## Co6Ga5Al [Cmmm], neutral Ga monovacancy (V_Ga) (site 2 of 3), periodic cell with 36 atoms
HSE06 results
D(E) averaged from about 0.4 eV below to about 0.4 eV above E_F: 0.168 states/eV per atom

## MnAgZn [P4/nmm]
HSE06 results
D(E) averaged from about 0.4 eV below to about 0.4 eV above E_F: 0.389 states/eV per atom

## HfNi12Al3 [P4/mmm]
PBEsol results
D(E) averaged from about 0.4 eV below to about 0.4 eV above E_F: 0.898 states/eV per atom
near-E_F spin polarization: -18.69 %
maximum local spin moment: 0.245 μB

## C15 TiCo2 [Fd-3m], Re substituting for Ti, 25% Re
LDA results
D(E) averaged from about 0.4 eV below to about 0.4 eV above E_F: 1.566 states/eV per atom
near-E_F spin polarization: -0.70 %
net μ_spin per cell: 0.223 μB
maximum local spin moment: 0.029 μB

## CoIrPd6Zn8 [I4/mmm]
PBEsol results
D(E) averaged from about 0.4 eV below to about 0.4 eV above E_F: 0.396 states/eV per atom

## Ti2WNi [P4/mmm]
HSE06 results
D(E) averaged from about 0.4 eV below to about 0.4 eV above E_F: 0.641 states/eV per atom

## Sr3FeSn2O9 [P-3m1]
r2SCAN+rVV10 results
D(E) averaged from about 0.4 eV below to about 0.4 eV above E_F: 0.092 states/eV per atom
near-E_F spin polarization: 99.13 %
maximum local spin moment: 3.415 μB

## ZrTaNbN [P4/nmm]
PBEsol results
D(E) averaged from about 0.4 eV below to about 0.4 eV above E_F: 0.664 states/eV per atom
mixing enthalpy with respect to P4/nmm ZrNb2N and P4/nmm ZrTa2N: -2.578 meV/atom